First-principles data

formula & system & method & remark & ¹¹⁵In isotropic hyperfine coupling constant [MHz] & ¹¹⁵In A-tensor principal value (smallest by absolute value) [MHz] & ¹¹⁵In hyperfine coupling tensor principal component (intermediate in magnitude) [MHz] & A$_{max}$(¹¹⁵In) (hyperfine principal value of largest magnitude) [MHz] \\
\hline
In-Ga-Zn oxide (amorphous, 10:1:1 metal atomic ratio) & In atom (neighbours O at 2.10, 2.11, 2.13, 2.14 and 2.26 Å; nearest metal In at 3.15 Å; 4.48 Å from the defect) at an O vacancy (charge +1; the missing O was bonded to 2 In and 1 Ga; nearest metals In at 1.8 Å, In at 2.2 Å, Ga at 2.8 Å, In at 3.2 Å and In at 3.5 Å) & LAK on r2SCAN geometries & not checked against measurements; a learned potential made the glass; it may ionize in a larger cell; the isotropic part lacks core polarization; this form is never the stable one in HSE06 & 59.1 & 56.7 & 56.8 & 63.8 \\
In-Ga-Zn oxide (amorphous, 1:4:1 metal atomic ratio) & In atom (neighbours O at 2.09, 2.11, 2.15, 2.23 and 2.25 Å; nearest metal Zn at 3.19 Å; 4.91 Å from the defect) at an O vacancy holding one H (charge 0; as H on metal; the missing O was bonded to 1 In and 2 Ga; nearest metals Ga at 1.7 Å, Ga at 1.9 Å, In at 2.4 Å, Ga at 3.4 Å and Zn at 3.5 Å) & r2SCAN & not checked against measurements; a learned potential made the glass; it may ionize in a larger cell; this method's Ga and In couplings were 30 to 70% too small in two measured radicals; the isotropic part lacks core polarization; this form is never the stable one in HSE06 & 253 & 250 & 251 & 258 \\
amorphous In-Ga mixed oxide with a molar In-to-Ga ratio of 1:2 & In atom (neighbours O at 2.07, 2.15, 2.23 and 2.27 Å; nearest metal Ga at 3.15 Å; 5.0 Å from the defect) at an O vacancy holding one H (charge 0; as H on metal; the missing O was bonded to 3 Ga; nearest metals Ga at 1.6 Å, Ga at 2.2 Å, Ga at 2.6 Å, Ga at 2.8 Å and Ga at 3.1 Å) & HSE06 on r2SCAN geometries & not checked against measurements; a learned potential made the glass; this method's Ga and In couplings were 30 to 70% too small in two measured radicals; the isotropic part lacks core polarization; this form is never the stable one in HSE06 & 1942 & 1886 & 1890 & 2050 \\
In-Ga-Zn oxide (amorphous, 1:1:2 metal atomic ratio) & In atom (neighbours O at 2.08, 2.12, 2.16 and 2.19 Å; nearest metal Zn at 3.30 Å; 2.06 Å from the defect) at an O vacancy with one H 4.3 Å away (charge 0; as H on metal; the missing O was bonded to 2 In and 2 Zn; the metals nearest to the vacant site are Zn at 1.9 Å, In at 2.1 Å, Zn at 2.2 Å, Zn at 2.6 Å and Zn at 3.2 Å) & r2SCAN & not checked against measurements; a learned potential made the glass; it may ionize in a larger cell; this method's Ga and In couplings were 30 to 70% too small in two measured radicals; the isotropic part lacks core polarization; this form is never the stable one in HSE06 & 1333 & 1303 & 1304 & 1391 \\
amorphous In-Zn mixed oxide with a molar In-to-Zn ratio of 5:1 & In atom (neighbours O at 2.10, 2.12, 2.16, 2.18 and 2.22 Å; nearest metal In at 3.07 Å; 2.37 Å from the defect) at an O vacancy with one H 3.6 Å away (charge 0; as H on metal; the missing O was bonded to 4 In; the metals nearest to the vacant site are In at 2.0 Å, In at 2.2 Å, In at 2.4 Å, In at 2.5 Å and In at 3.5 Å) & LAK on r2SCAN geometries & not checked against measurements; a learned potential made the glass; it may ionize in a larger cell; the isotropic part lacks core polarization; this form is never the stable one in HSE06 & 103 & 100 & 100 & 108 \\
In-Ga-Zn oxide (amorphous, 5:1:3 metal atomic ratio) & In atom (neighbours O at 2.07, 2.12, 2.15 and 2.23 Å; nearest metal Ga at 2.98 Å; 2.04 Å from the defect) with the most spin in its sphere at an O vacancy with one H 2.3 Å away (charge 0; as H on metal; the missing O was bonded to 3 In and 1 Zn; the metals nearest to the vacant site are In at 1.9 Å, In at 2.0 Å, In at 2.7 Å, Zn at 2.7 Å and In at 3.4 Å) & HSE06 on r2SCAN geometries & not checked against measurements; a learned potential made the glass; the structure isn't a minimum in HSE06; this method's Ga and In couplings were 30 to 70% too small in two measured radicals; the isotropic part lacks core polarization; this form is never the stable one in HSE06 & 1559 & 1490 & 1493 & 1694 \\
In-Ga-Zn oxide (amorphous, 1:3:6 metal atomic ratio) & In atom (neighbours O at 2.02, 2.13, 2.14, 2.23 and 2.29 Å; nearest metal Zn at 3.00 Å; 4.92 Å from the defect) at an O vacancy with one H 2.4 Å away (charge 0; as H on metal; the missing O was bonded to 1 Ga and 2 Zn; the metals nearest to the vacant site are Zn at 1.6 Å, Ga at 1.8 Å, Ga at 2.7 Å, Zn at 2.9 Å and Zn at 3.4 Å) & LAK on r2SCAN geometries & not checked against measurements; a learned potential made the glass; the isotropic part lacks core polarization; this form is never the stable one in HSE06 & 55.2 & 52.7 & 53.1 & 59.8 \\
low-density a-InGaZnO$_{4}$ (ρ = 5.53 g/cm³) & In atom (neighbours O at 2.11, 2.14, 2.18 and 2.24 Å; H at 1.85 Å; nearest metal Zn at 2.82 Å; 1.85 Å from the defect) at an O vacancy holding one H (charge 0; as H on metal; the missing O was bonded to 2 In and 1 Ga; nearest metals In at 1.7 Å, In at 2.1 Å, Ga at 2.9 Å, Zn at 3.0 Å and Ga at 3.1 Å) & r2SCAN & not checked against measurements; a learned potential made the glass; it may ionize in a larger cell; this method's Ga and In couplings were 30 to 70% too small in two measured radicals; the isotropic part lacks core polarization; this form is never the stable one in HSE06 & -4.4 & -30.3 & -38.7 & 55.9 \\
amorphous In-Ga mixed oxide with a molar In-to-Ga ratio of 1:1 & In atom (neighbours O at 2.11, 2.11, 2.13, 2.17, 2.27 and 2.37 Å; nearest metal In at 3.16 Å; 4.71 Å from the defect) at an O vacancy holding one H (charge 0; as H on metal; the missing O was bonded to 2 In and 1 Ga; nearest metals Ga at 2.0 Å, In at 2.0 Å, In at 2.1 Å, In at 3.7 Å and Ga at 3.7 Å) & HSE06 on r2SCAN geometries & not checked against measurements; a learned potential made the glass; it may ionize in a larger cell; this method's Ga and In couplings were 30 to 70% too small in two measured radicals; the isotropic part lacks core polarization; this form is never the stable one in HSE06 & 148 & 145 & 146 & 152 \\